Calculated properties

[MACE-MPA-0 (machine-learned potential)] rhombohedral GaSc3O6 in R3: heat of formation = -3.23 eV per atom
[DFT-r2SCAN] tetragonal Pb2MoWO8 in I-4 (remark: doubtful: it includes the strain energy of another functional's geometry): heat of formation = -2.05 eV per atom